Computed values

[PET-OMat-S+D3(BJ) (machine-learned potential)] ZrS3 (P21/m), Bi substituting for Zr, 1 in 8: substitution energy = 5.11 eV
[MACE-MPA-0 (machine-learned potential)] ZnAl₂O₄ spinel, S-on-O substitution, 1 out of 16: substitution energy = 4.43 eV
[r2SCAN meta-GGA] rhombohedral silver fulminate (AgNCO), Ge-on-C substitution, 1 out of 6: substitution energy = 0.71 eV
[r2SCAN meta-GGA] zirconium copper germanide ZrCuGe (Pnma), Hf-on-Zr substitution, 1 out of 8: substitution energy = 0.33 eV
[DFT (PBEsol)] manganese nickel silicide Mn₂Ni₃Si (P6₃/mmc), Cu-on-Si substitution, 1 out of 6: substitution energy = 2.22 eV
[MACE-MPA-0 (machine-learned potential)] intermetallic ScRh₄Ga₃ (R3̄m), Pd-on-Rh substitution (8-fold site), 1 out of 16: substitution energy = 0.37 eV
[HSE06 hybrid DFT] intermetallic LaAg₆Al₂ (P4/mmm), Ga-on-Al substitution, 1 out of 8: substitution energy = -0.16 eV
[SevenNet-0 (machine-learned potential)] magnesium zinc sulfide MgZn₃S₄ (P4̄3m), Bi-on-S substitution, 1 out of 16: substitution energy = 3.18 eV
[rev-vdW-DF2] iridium germanide IrGe₂ (Fm3̄m), Ga-on-Ge substitution, 1 out of 16 (remark: doubtful: it includes the strain energy of another functional's geometry): substitution energy = -0.16 eV
[HSE06 hybrid DFT] TaCo2Cu (P4/mmm), Zr substituting for Ta, 1 in 8: substitution energy = -0.41 eV
[SevenNet-0 (machine-learned potential)] Ti4AuZnC2 (P-6m2), Al substituting for Zn, 1 in 4: substitution energy = -0.36 eV
[r2SCAN+rVV10] lutetium copper lead selenide LuCuPbSe₃ (Cmcm), Zr-on-Lu substitution, 1 out of 6 (remark: doubtful: it includes the strain energy of another functional's geometry): substitution energy = 1.66 eV